Computed values

Calculations on the etch step (*NH)(*O)2SiF + HF(g) + NH3(g) → (*O)2SiF2···*NH2 + NH3(g) (HF adding across the Si-N back bond, with NH3 as the proton's relay; NH in place of one of the site's O neighbours) on α-cristobalite SiO2(101) with 4.9 single silanols per nm² (1.63 nm² cell) with transition-state theory on HSE06-D3(BJ)//r²SCAN+rVV10 (remark: r2SCAN+rVV10 missed its lab check on barriers; a higher saddle may lie on the way; the products lie above the transition state; the saddle covers only a later part of the step) yield a log10 k_ads→TS (s⁻¹) at 25 °C, adsorbed state as reactant of 2.6, a log10 k_ads→TS (s⁻¹) at 250 °C, adsorbed state as reactant of 6.9 and a log10 k_ads→TS (s⁻¹) at 600 °C, adsorbed state as reactant of 9.2.